DFT results

Crystal & Symmetry & Case & lab value & Theory & Remark & Mean electron mass [electron masses] \\
\hline
ZnSnO2 & Pmm2 & - & - & LDA & - & 0.62 \\
tetragonal KSn2Br5 & I4/mcm, no. 140 & - & - & PBE & doubtful & 0.42 \\
ZrTi3O8 & P2/m & - & - & GFN1-xTB (tight binding) & - & 1.59 \\
Ga4Al4P7As & P3m1 & - & - & PBE+D3(BJ) & - & 0.32 \\
Ga6P4AsSb & Cm & - & - & revPBE & doubtful: the gap is so narrow that the bands may be inverted & 0.07 \\
Sc2SeTe2 & - & 2D slab & - & PBE & - & 0.56 \\
ordered Cd0.25Zn0.75O & - & 2D slab & - & PBEsol & - & 0.38 \\
cubic ordered AlSb0.25As0.75 & P-43m, no. 215 & - & - & rSCAN & - & 0.19 \\
zinc-blende GaN & F-43m & - & electron mass = 0.15 m_e (zincblende, band edge) & PBE+SOC & - & 0.16 \\
monoclinic ordered AlTa0.5Nb0.5O4 & Cm, no. 8 & - & - & r2SCAN & - & 2.80 \\
Y4AsO4Cl & P2/m & - & - & LDA & - & 0.63 \\
orthorhombic AlB3N2As2 & Pmm2, no. 25 & at a pressure of 2 GPa & - & r2SCAN & - & 0.44 \\
monoclinic MnSe2O6 & P21/c, no. 14 & uniaxially strained by +1.5% along [001] & - & LAK & doubtful & 1.17 \\
Sn2S3Se & Ima2 & +1% biaxial strain in the (001) plane & - & PBE+D3 & - & 0.38 \\
hexagonal Zn2In2O5 & P63/mmc, no. 194 & - & - & PBE & - & 0.13 \\
monoclinic GaAlS3 & Cc, no. 9 & +0.75% (001) biaxial strain & - & PBEsol & - & 0.30 \\
hexagonal B2NP & P-6m2, no. 187 & - & - & GFN1-xTB (tight binding) & doubtful: it relaxed to a cell whose proportions differ from the given one's by over 8% & 0.20 \\
ScGa3O6 & Cm & - & - & PBE & - & 0.30 \\
4H-CdTe & P63mc & - & CdTe (F-43m): electron mass = 0.11 m_e (298 K) & revPBE+D3 & - & 0.07 \\
alpha-quartz silicon(IV) oxide & - & uniaxially strained by +2% along [11-20] & SiO2 (amorphous): electron mass = 0.5 m_e (film, tunnelling effective mass, thermally grown thin oxide, Fowler-Nordheim tunnelling) & PBEsol & - & 0.50 \\
ZrS2 & P21/c & - & - & PBEsol & - & 0.56 \\
MgZnAl4O8 & Cm & +1.5% biaxial strain in the (001) plane, other dimensions held & - & PBE & - & 0.33 \\
trigonal ordered Cd0.5Hg0.25Zn0.25Te & P3m1, no. 156 & - & - & r2SCAN+rVV10 & - & 0.06 \\
cubic caesium bromide & Pm-3m, no. 221 & using the CsI cell parameters & - & PBE & - & 0.36 \\
GeO2 & C2221 & - & - & PBE & - & 0.50 \\
ZnGeO3 & C2/c & +1.2% uniaxial strain along [001] & - & PBE & - & 0.29 \\
moly disulfide & - & 2D slab & - & PBEsol & - & 0.45 \\
MoSSe & - & sheet & - & PBEsol & - & 0.61 \\
orthorhombic Ba3ZrTi2O9 & Amm2, no. 38 & +2% (001) biaxial strain & - & r2SCAN & - & 1.09 \\
trigonal ordered In0.5Al0.25Ga0.25N & P3m1, no. 156 & - & - & PBE & - & 0.10 \\
Sn3GeSi2N8 & Pm & -2% biaxial strain in the (001) plane & - & PBE & - & 0.24 \\
trigonal ordered AlP0.5As0.5 & P3m1, no. 156 & +1.2% shear deformation between [0001] and [1-100] & - & r2SCAN & doubtful & 0.36 \\